Simulation summary

[DFT (r2SCAN)] rhombohedral NbScZn17 [R3m, #160]: atomic volume = 15 Å³ per atom
[DFT (r2SCAN)] Sc4TiPd5 [P4/mmm]: imaginary dielectric function ε_2 (interband only) at 3 eV = 5.4, imaginary dielectric function ε_2 (interband only) at 5 eV = 14
[DFT (r2SCAN)] monoclinic PPdSn [P2_1/c, #14]: bulk modulus B = 110 GPa
[DFT (r2SCAN)] rhombohedral AsCTi2 [R3m, #160]: atomic volume = 13 Å³ per atom
[DFT (r2SCAN)] tetragonal AgCu2GeS4 [I-42m, #121]: mean net atomic charge of Ag from Bader analysis = 0.46 e, mean net atomic charge of Cu from Bader analysis = 0.61 e, mean net atomic charge of Ge from Bader analysis = 1.36 e, mean net atomic charge of S from Bader analysis = -0.76 e
[DFT (r2SCAN)] cubic NbRuVW [F-43m, #216]: mean net atomic charge of Nb from Bader analysis = 0.95 e, mean net atomic charge of V from Bader analysis = 0.97 e, mean net atomic charge of W from Bader analysis = -0.70 e, mean net atomic charge of Ru from Bader analysis = -1.22 e
[r2SCAN+U] orthorhombic O6PuTlW [Imma, #74]: net magnetic moment μ = 0.3 μ_B/atom
[r2SCAN+rVV10] monoclinic Hf2MnRb2Se6 [C2/m, #12]: absolute value of the spin moment μ_S at the Mn site (SOC included) = 4.42 Bohr magnetons